Calculations on monoclinic KNa$_{2}$Sc$_{3}$Se$_{6}$ (space group Cm) with PET-OMat-S (machine-learned potential) yield an energy of formation of -1.56 eV per atom.

Calculations on monoclinic Ag$_{4}$Ba$_{3}$CaSn$_{4}$ (space group C2) with r2SCAN yield a density of states within about 0.4 eV of the Fermi level of 0.305 states/eV per atom, a highest zone-centre vibration of the computed cell of 154.4 cm⁻¹ and an energy of mixing from BaAgSn and CaAgSn in the Imm2 structure of 12.05 meV/atom.

Calculations on trigonal LaO$_{6}$PbSb (space group P312) with GW (G0W0 from HSE06) yield a computed smallest direct gap of 4.482 eV.

With SCAN, we obtain for orthorhombic InIr$_{2}$Y$_{2}$ (space group Immm) ((100) plane strained biaxially by +3%, remaining dimensions unchanged) a density of states within about 0.2 eV of the Fermi level of 0.711 states/eV per atom.